harmonic transition-state theory on rev-vdW-DF2 predicts that the reaction CH3OH* → CH2OH* + H* on Mo(110) precovered with 7.1 F per nm² (1.12 nm² cell) (remark: this method missed its lab check on clean surfaces' barriers; the layer rearranges into a higher form than its reference, and a lower one may exist; the barrier may be too high, as the path starts above the reactants' lowest state) has a common logarithm of the rate constant of the back reaction in s⁻¹ per site, at 300 °C and unit coverages of 5.7.